| crystal | symmetry | system | theory | remark | result | expt. |
|---|---|---|---|---|---|---|
| orthorhombic AlSbO4 (aluminum antimonate) | Cmmm | temperature: 300 | Boltzmann equation in r²SCAN | - | mean lattice thermal conductivity at 300 K by the Boltzmann equation in r2SCAN 43.90 W/(m K); lattice thermal conductivity in its worst direction at 300 K by the Boltzmann equation in r2SCAN 27.69 W/(m K); ratio of the best direction's lattice thermal conductivity to the worst's at 300 K by the Boltzmann equation in r2SCAN 2.11; mean width of the phonons, as a share of their frequency, at 300 K by the Boltzmann equation in r2SCAN 0.76 %; share of the lattice thermal conductivity that is tunnelling between modes at 300 K by the Boltzmann equation in r2SCAN 0.62 % | - |
| PaNb3O6 | R-3 | temperature: 300, grain: 50 | Boltzmann equation in r²SCAN | - | mean lattice thermal conductivity at 300 K by the Boltzmann equation in r2SCAN 8.17 W/(m K); lattice thermal conductivity in its worst direction at 300 K by the Boltzmann equation in r2SCAN 7.78 W/(m K); ratio of the best direction's lattice thermal conductivity to the worst's at 300 K by the Boltzmann equation in r2SCAN 1.15; mean width of the phonons, as a share of their frequency, at 300 K by the Boltzmann equation in r2SCAN 1.03 %; share of the lattice thermal conductivity that is tunnelling between modes at 300 K by the Boltzmann equation in r2SCAN 2.10 %; mean lattice thermal conductivity in grains of 50 nm at 300 K by the Boltzmann equation in r2SCAN 3.08 W/(m K) | - |
| Sr3BN3 | P4/mmm | temperature: 300 | Boltzmann equation in r²SCAN | - | mean lattice thermal conductivity at 300 K by the Boltzmann equation in r2SCAN 4.79 W/(m K); lattice thermal conductivity in its worst direction at 300 K by the Boltzmann equation in r2SCAN 3.32 W/(m K); ratio of the best direction's lattice thermal conductivity to the worst's at 300 K by the Boltzmann equation in r2SCAN 1.67; mean width of the phonons, as a share of their frequency, at 300 K by the Boltzmann equation in r2SCAN 2.68 %; share of the lattice thermal conductivity that is tunnelling between modes at 300 K by the Boltzmann equation in r2SCAN 3.46 % | - |
| AgGaTe2 | I-42d | temperature: 300 | Boltzmann equation in r²SCAN | - | mean lattice thermal conductivity at 300 K by the Boltzmann equation in r2SCAN 1.72 W/(m K); lattice thermal conductivity in its worst direction at 300 K by the Boltzmann equation in r2SCAN 1.72 W/(m K); ratio of the best direction's lattice thermal conductivity to the worst's at 300 K by the Boltzmann equation in r2SCAN 1.00; mean width of the phonons, as a share of their frequency, at 300 K by the Boltzmann equation in r2SCAN 3.11 %; share of the lattice thermal conductivity that is tunnelling between modes at 300 K by the Boltzmann equation in r2SCAN 4.96 % | thermal conductivity 1 W/(m K) (chalcopyrite, 300 K) |
| CoAl5Te3O18 | Cmm2 | temperature: 300 | Boltzmann equation in r²SCAN | - | mean lattice thermal conductivity at 300 K by the Boltzmann equation in r2SCAN 28.53 W/(m K); lattice thermal conductivity in r2SCAN at 300 K in the worst direction 27.2 W/(m K); ratio of the best direction's lattice thermal conductivity to the worst's at 300 K by the Boltzmann equation in r2SCAN 1.08; mean width of the phonons, as a share of their frequency, at 300 K by the Boltzmann equation in r2SCAN 0.58 % | - |
| monoclinic Cu2MnS2 | C2 | temperature: 300 | Boltzmann equation in r²SCAN | without scattering by spins | mean lattice thermal conductivity at 300 K by the Boltzmann equation in r2SCAN 1.17 W/(m K); lattice thermal conductivity in its worst direction at 300 K by the Boltzmann equation in r2SCAN 0.93 W/(m K); ratio of the best direction's lattice thermal conductivity to the worst's at 300 K by the Boltzmann equation in r2SCAN 1.40 | - |
| tetragonal ZnGaAlGeN4 | I-4 | temperature: 300 | Boltzmann equation in r²SCAN | - | mean lattice thermal conductivity at 300 K by the Boltzmann equation in r2SCAN 70.43 W/(m K); lattice thermal conductivity in r2SCAN at 300 K in the worst direction 68.3 W/(m K); ratio of the best direction's lattice thermal conductivity to the worst's at 300 K by the Boltzmann equation in r2SCAN 1.09; mean width of the phonons, as a share of their frequency, at 300 K by the Boltzmann equation in r2SCAN 0.45 %; share of the lattice thermal conductivity that is tunnelling between modes at 300 K by the Boltzmann equation in r2SCAN 0.14 % | - |
| Sr3Mg3Pt5TiO18 | P312 | temperature: 300 | Boltzmann equation in r²SCAN | - | mean lattice thermal conductivity at 300 K by the Boltzmann equation in r2SCAN 7.23 W/(m K); lattice thermal conductivity in r2SCAN at 300 K in the worst direction 1.81 W/(m K); ratio of the lattice thermal conductivity in r2SCAN at 300 K in the best direction to that in the worst 5.5; mean width of the phonons, as a share of their frequency, in r2SCAN at 300 K 1.3 % | - |
| half-Heusler HfIrSb | - | temperature: 300 | Boltzmann equation in r²SCAN | - | mean lattice thermal conductivity at 300 K by the Boltzmann equation in r2SCAN 21.92 W/(m K); lattice thermal conductivity in its worst direction at 300 K by the Boltzmann equation in r2SCAN 21.92 W/(m K); ratio of the best direction's lattice thermal conductivity to the worst's at 300 K by the Boltzmann equation in r2SCAN 1.00; mean width of the phonons, as a share of their frequency, at 300 K by the Boltzmann equation in r2SCAN 0.27 %; share of the lattice thermal conductivity that is tunnelling between modes at 300 K by the Boltzmann equation in r2SCAN 0.31 % | - |
| trigonal Mg8Cd2SeS9 | P3m1 | temperature: 300 | Boltzmann equation in r²SCAN | - | mean lattice thermal conductivity at 300 K by the Boltzmann equation in r2SCAN 11.04 W/(m K); lattice thermal conductivity in r2SCAN at 300 K in the worst direction 2.89 W/(m K); ratio of the lattice thermal conductivity in r2SCAN at 300 K in the best direction to that in the worst 5.2; mean width of the phonons, as a share of their frequency, in r2SCAN at 300 K 1.0 %; share of the lattice thermal conductivity that is tunnelling between modes at 300 K by the Boltzmann equation in r2SCAN 2.00 % | - |
| calcite-type aluminum orthoborate | R-3c | temperature: 300 | Boltzmann equation in r²SCAN | - | mean lattice thermal conductivity at 300 K by the Boltzmann equation in r2SCAN 44.33 W/(m K); lattice thermal conductivity in its worst direction at 300 K by the Boltzmann equation in r2SCAN 42.58 W/(m K); ratio of the best direction's lattice thermal conductivity to the worst's at 300 K by the Boltzmann equation in r2SCAN 1.06; mean width of the phonons, as a share of their frequency, at 300 K by the Boltzmann equation in r2SCAN 0.55 %; share of the lattice thermal conductivity that is tunnelling between modes at 300 K by the Boltzmann equation in r2SCAN 1.03 % | - |
| trigonal Ge5Si7As2 | P3m1 | temperature: 300 | Boltzmann equation in r²SCAN+D4 | - | mean lattice thermal conductivity at 300 K by the Boltzmann equation in r2SCAN 45.94 W/(m K); lattice thermal conductivity in r2SCAN with dispersion forces at 300 K in the worst direction 3.75 W/(m K); ratio of the best direction's lattice thermal conductivity to the worst's at 300 K by the Boltzmann equation in r2SCAN 17.86; mean width of the phonons, as a share of their frequency, in r2SCAN with dispersion forces at 300 K 0.3 %; share of the lattice thermal conductivity that is tunnelling between modes at 300 K by the Boltzmann equation in r2SCAN 0.16 % | - |
| Ge2Te3 | R-3 | temperature: 300 | Boltzmann equation in r²SCAN+rVV10 | - | mean lattice thermal conductivity at 300 K by the Boltzmann equation in r2SCAN 0.50 W/(m K); mean width of the phonons, as a share of their frequency, at 300 K by the Boltzmann equation in r2SCAN 3.74 %; share of the lattice thermal conductivity that is tunnelling between modes at 300 K by the Boltzmann equation in r2SCAN 19.83 % | - |
| tetragonal BeAl2SiN4 | I-4 | temperature: 300, grain: 20 | Boltzmann equation in r²SCAN | - | mean lattice thermal conductivity at 300 K by the Boltzmann equation in r2SCAN 131.21 W/(m K); lattice thermal conductivity in its worst direction at 300 K by the Boltzmann equation in r2SCAN 123.28 W/(m K); ratio of the best direction's lattice thermal conductivity to the worst's at 300 K by the Boltzmann equation in r2SCAN 1.10; mean width of the phonons, as a share of their frequency, at 300 K by the Boltzmann equation in r2SCAN 0.20 %; share of the lattice thermal conductivity that is tunnelling between modes at 300 K by the Boltzmann equation in r2SCAN 0.09 %; mean lattice thermal conductivity in r2SCAN at 300 K in grains of 20 nm 20.5 W/(m K) | - |
| wurtzite aluminum nitride | - | temperature: 300, grain: 20 | Boltzmann equation in r²SCAN+rVV10 | - | mean lattice thermal conductivity at 300 K by the Boltzmann equation in r2SCAN 346.47 W/(m K); lattice thermal conductivity in its worst direction at 300 K by the Boltzmann equation in r2SCAN 320.52 W/(m K); ratio of the best direction's lattice thermal conductivity to the worst's at 300 K by the Boltzmann equation in r2SCAN 1.12; mean width of the phonons, as a share of their frequency, at 300 K by the Boltzmann equation in r2SCAN 0.19 %; share of the lattice thermal conductivity that is tunnelling between modes at 300 K by the Boltzmann equation in r2SCAN 0.03 %; mean lattice thermal conductivity in r2SCAN with dispersion forces at 300 K in grains of 20 nm 36.8 W/(m K) | thermal conductivity 170 W/(m K) (packaging material) |
| tetragonal ZnAl2GeN4 | I-42m | temperature: 300 | Boltzmann equation in r²SCAN | - | mean lattice thermal conductivity at 300 K by the Boltzmann equation in r2SCAN 79.07 W/(m K); lattice thermal conductivity in r2SCAN at 300 K in the worst direction 74.6 W/(m K); ratio of the best direction's lattice thermal conductivity to the worst's at 300 K by the Boltzmann equation in r2SCAN 1.09; mean width of the phonons, as a share of their frequency, at 300 K by the Boltzmann equation in r2SCAN 0.43 %; share of the lattice thermal conductivity that is tunnelling between modes at 300 K by the Boltzmann equation in r2SCAN 0.23 % | - |
| orthorhombic ZnSi2PN5 | Cmc2_1 | temperature: 300, grain: 20 | Boltzmann equation in r²SCAN | - | mean lattice thermal conductivity at 300 K by the Boltzmann equation in r2SCAN 44.04 W/(m K); mean width of the phonons, as a share of their frequency, at 300 K by the Boltzmann equation in r2SCAN 0.50 %; share of the lattice thermal conductivity that is tunnelling between modes at 300 K by the Boltzmann equation in r2SCAN 0.52 %; mean lattice thermal conductivity in r2SCAN at 300 K in grains of 20 nm 10.4 W/(m K) | - |
| tetragonal CdZnSb3As | P4_1 | temperature: 300 | Boltzmann equation in r²SCAN | - | mean lattice thermal conductivity at 300 K by the Boltzmann equation in r2SCAN 3.75 W/(m K); lattice thermal conductivity in its worst direction at 300 K by the Boltzmann equation in r2SCAN 3.24 W/(m K); ratio of the best direction's lattice thermal conductivity to the worst's at 300 K by the Boltzmann equation in r2SCAN 1.24; mean width of the phonons, as a share of their frequency, at 300 K by the Boltzmann equation in r2SCAN 1.51 %; share of the lattice thermal conductivity that is tunnelling between modes at 300 K by the Boltzmann equation in r2SCAN 2.28 % | - |
| alpha-MgCl2 | R-3m | temperature: 300 | Boltzmann equation in r²SCAN+rVV10 | - | mean lattice thermal conductivity at 300 K by the Boltzmann equation in r2SCAN 7.52 W/(m K); lattice thermal conductivity in its worst direction at 300 K by the Boltzmann equation in r2SCAN 1.41 W/(m K); ratio of the lattice thermal conductivity in r2SCAN with dispersion forces at 300 K in the best direction to that in the worst 7.5; mean width of the phonons, as a share of their frequency, in r2SCAN with dispersion forces at 300 K 2.1 %; share of the lattice thermal conductivity that is tunnelling between modes at 300 K by the Boltzmann equation in r2SCAN 1.00 % | - |
| Mg2As2Te2Se3 | P-3m1 | temperature: 300 | Boltzmann equation in r²SCAN+rVV10 | - | mean lattice thermal conductivity at 300 K by the Boltzmann equation in r2SCAN 1.52 W/(m K); mean width of the phonons, as a share of their frequency, at 300 K by the Boltzmann equation in r2SCAN 5.12 %; share of the lattice thermal conductivity that is tunnelling between modes at 300 K by the Boltzmann equation in r2SCAN 17.39 % | - |
| spinel cadmium indium selenide | Fd-3m | temperature: 300 | Boltzmann equation in r²SCAN+rVV10 | - | mean lattice thermal conductivity at 300 K by the Boltzmann equation in r2SCAN 2.84 W/(m K); lattice thermal conductivity in its worst direction at 300 K by the Boltzmann equation in r2SCAN 2.84 W/(m K); ratio of the best direction's lattice thermal conductivity to the worst's at 300 K by the Boltzmann equation in r2SCAN 1.00; mean width of the phonons, as a share of their frequency, at 300 K by the Boltzmann equation in r2SCAN 3.36 %; share of the lattice thermal conductivity that is tunnelling between modes at 300 K by the Boltzmann equation in r2SCAN 10.60 % | - |
| tetragonal ZnBeS2 | I-42d | temperature: 300 | Boltzmann equation in r²SCAN | - | mean lattice thermal conductivity at 300 K by the Boltzmann equation in r2SCAN 21.14 W/(m K); lattice thermal conductivity in r2SCAN at 300 K in the worst direction 21.0 W/(m K); ratio of the best direction's lattice thermal conductivity to the worst's at 300 K by the Boltzmann equation in r2SCAN 1.01; mean width of the phonons, as a share of their frequency, at 300 K by the Boltzmann equation in r2SCAN 0.60 %; share of the lattice thermal conductivity that is tunnelling between modes at 300 K by the Boltzmann equation in r2SCAN 1.00 % | - |
| tetragonal Sn2GeO6 | P4_2/mnm | temperature: 300 | Boltzmann equation in r²SCAN | - | mean lattice thermal conductivity at 300 K by the Boltzmann equation in r2SCAN 28.60 W/(m K); lattice thermal conductivity in r2SCAN at 300 K in the worst direction 26.9 W/(m K); ratio of the best direction's lattice thermal conductivity to the worst's at 300 K by the Boltzmann equation in r2SCAN 1.19; mean width of the phonons, as a share of their frequency, at 300 K by the Boltzmann equation in r2SCAN 0.92 %; share of the lattice thermal conductivity that is tunnelling between modes at 300 K by the Boltzmann equation in r2SCAN 1.55 % | - |
| orthorhombic CsInSb4 | Pnma | temperature: 300 | Boltzmann equation in r²SCAN | - | mean lattice thermal conductivity at 300 K by the Boltzmann equation in r2SCAN 1.23 W/(m K); lattice thermal conductivity in its worst direction at 300 K by the Boltzmann equation in r2SCAN 0.50 W/(m K); ratio of the best direction's lattice thermal conductivity to the worst's at 300 K by the Boltzmann equation in r2SCAN 5.21; mean width of the phonons, as a share of their frequency, at 300 K by the Boltzmann equation in r2SCAN 1.09 %; share of the lattice thermal conductivity that is tunnelling between modes at 300 K by the Boltzmann equation in r2SCAN 6.49 % | - |
| PbSnGe2Te4 | R3m | temperature: 300 | Boltzmann equation in r²SCAN+rVV10 | - | mean lattice thermal conductivity at 300 K by the Boltzmann equation in r2SCAN 1.03 W/(m K); lattice thermal conductivity in its worst direction at 300 K by the Boltzmann equation in r2SCAN 0.77 W/(m K); ratio of the best direction's lattice thermal conductivity to the worst's at 300 K by the Boltzmann equation in r2SCAN 1.51; mean width of the phonons, as a share of their frequency, at 300 K by the Boltzmann equation in r2SCAN 3.88 %; share of the lattice thermal conductivity that is tunnelling between modes at 300 K by the Boltzmann equation in r2SCAN 22.60 % | - |
| orthorhombic Rb5AlO4 | Pnma | temperature: 300 | Boltzmann equation in r²SCAN | - | mean lattice thermal conductivity at 300 K by the Boltzmann equation in r2SCAN 0.76 W/(m K); lattice thermal conductivity in its worst direction at 300 K by the Boltzmann equation in r2SCAN 0.65 W/(m K); ratio of the best direction's lattice thermal conductivity to the worst's at 300 K by the Boltzmann equation in r2SCAN 1.27; mean width of the phonons, as a share of their frequency, in r2SCAN at 300 K 5.3 %; share of the lattice thermal conductivity that is tunnelling between modes in r2SCAN at 300 K 32 % | - |
| orthorhombic ZnGa2GeN4 | Cmc2_1 | temperature: 300 | Boltzmann equation in r²SCAN | - | mean lattice thermal conductivity at 300 K by the Boltzmann equation in r2SCAN 91.44 W/(m K); lattice thermal conductivity in r2SCAN at 300 K in the worst direction 83.4 W/(m K); ratio of the best direction's lattice thermal conductivity to the worst's at 300 K by the Boltzmann equation in r2SCAN 1.22; mean width of the phonons, as a share of their frequency, at 300 K by the Boltzmann equation in r2SCAN 0.35 %; share of the lattice thermal conductivity that is tunnelling between modes at 300 K by the Boltzmann equation in r2SCAN 0.35 % | - |
| cubic Li3HTe | Pm-3m | temperature: 300 | Boltzmann equation in r²SCAN | - | mean lattice thermal conductivity at 300 K by the Boltzmann equation in r2SCAN 2.16 W/(m K); lattice thermal conductivity in its worst direction at 300 K by the Boltzmann equation in r2SCAN 2.16 W/(m K); ratio of the best direction's lattice thermal conductivity to the worst's at 300 K by the Boltzmann equation in r2SCAN 1.00; mean width of the phonons, as a share of their frequency, at 300 K by the Boltzmann equation in r2SCAN 7.50 %; share of the lattice thermal conductivity that is tunnelling between modes at 300 K by the Boltzmann equation in r2SCAN 14.00 % | - |
| orthorhombic GaSbO4 (gallium antimonate) | Cmmm | temperature: 300 | Boltzmann equation in r²SCAN | - | mean lattice thermal conductivity at 300 K by the Boltzmann equation in r2SCAN 33.10 W/(m K); lattice thermal conductivity in its worst direction at 300 K by the Boltzmann equation in r2SCAN 18.87 W/(m K); ratio of the best direction's lattice thermal conductivity to the worst's at 300 K by the Boltzmann equation in r2SCAN 2.36; mean width of the phonons, as a share of their frequency, at 300 K by the Boltzmann equation in r2SCAN 0.92 %; share of the lattice thermal conductivity that is tunnelling between modes at 300 K by the Boltzmann equation in r2SCAN 0.72 % | - |
| ZnBe3Se4 | P-43m | temperature: 300 | Boltzmann equation in r²SCAN | - | mean lattice thermal conductivity at 300 K by the Boltzmann equation in r2SCAN 28.09 W/(m K); lattice thermal conductivity in r2SCAN at 300 K in the worst direction 28.1 W/(m K); ratio of the best direction's lattice thermal conductivity to the worst's at 300 K by the Boltzmann equation in r2SCAN 1.00; mean width of the phonons, as a share of their frequency, at 300 K by the Boltzmann equation in r2SCAN 0.50 %; share of the lattice thermal conductivity that is tunnelling between modes at 300 K by the Boltzmann equation in r2SCAN 0.64 % | - |
| orthorhombic Al6Sb4Te3 | Imm2 | temperature: 300 | Boltzmann equation in r²SCAN+rVV10 | - | mean lattice thermal conductivity at 300 K by the Boltzmann equation in r2SCAN 5.27 W/(m K); lattice thermal conductivity in r2SCAN with dispersion forces at 300 K in the worst direction 2.19 W/(m K); ratio of the lattice thermal conductivity in r2SCAN with dispersion forces at 300 K in the best direction to that in the worst 4.6; mean width of the phonons, as a share of their frequency, in r2SCAN with dispersion forces at 300 K 0.5 %; share of the lattice thermal conductivity that is tunnelling between modes at 300 K by the Boltzmann equation in r2SCAN 2.01 % | - |
| MgSc2O4 | Fd-3m | temperature: 300, grain: 1000 | Boltzmann equation in r²SCAN | - | mean lattice thermal conductivity at 300 K by the Boltzmann equation in r2SCAN 23.01 W/(m K); lattice thermal conductivity in its worst direction at 300 K by the Boltzmann equation in r2SCAN 23.01 W/(m K); ratio of the best direction's lattice thermal conductivity to the worst's at 300 K by the Boltzmann equation in r2SCAN 1.00; mean width of the phonons, as a share of their frequency, at 300 K by the Boltzmann equation in r2SCAN 1.13 %; share of the lattice thermal conductivity that is tunnelling between modes at 300 K by the Boltzmann equation in r2SCAN 3.11 %; mean lattice thermal conductivity in grains of 1000 nm at 300 K by the Boltzmann equation in r2SCAN 18.95 W/(m K) | - |